PBEsol gives a neutral Te-on-Cd antisite (next to 2 Se and 2 Te) in Cd4ZnSeTe4 (space group I-4m2) (30-atom cell) (remark: doubtful: the moment doesn't fit the electron count, so bands are partly filled on this k-mesh) a net spin moment of the cell of 1.455 μB and a largest spin moment on one atom of 0.450 μB.

PBEsol gives neutral H at an interstitial site in triclinic Ba2Mg2Sb3 (space group P-1) (supercell size: 28 atoms) (remark: doubtful) a net spin moment of the cell of 0.330 μB and a largest spin moment on one atom of 0.030 μB.

LDA predicts that a Ni atom occupying an Ag lattice site in monoclinic Ag2HgGeSe2Te2 (space group C2) (1/8 substitution) (remark: doubtful) has a net spin moment of the cell of 0.218 μB and a largest spin moment on one atom of 0.167 μB.

optPBE-vdW predicts that Sb substituting for Mo in WMoS3Se (space group P-1) (1 in 4) (remark: doubtful) has a net spin moment of the cell of 0.120 μB and a largest spin moment on one atom of 0.058 μB.